First-principles data

r2SCAN with HSE06 band edges run on pyrochlore yttrium digermanate, O(i) defect finished: emission linewidth at 300 K for hole capture by the -1 charge state = 0.79 eV
r2SCAN+rVV10 run on 1T-titanium(IV) selenide, Mn at infinite dilution (remark: it replaces Ti) finished: enthalpy of solution at saturation = 0.21 eV, solute-induced volume change = -2.0 Å³ per solute atom, magnetic moment of the solute atom = 3.2 Bohr magnetons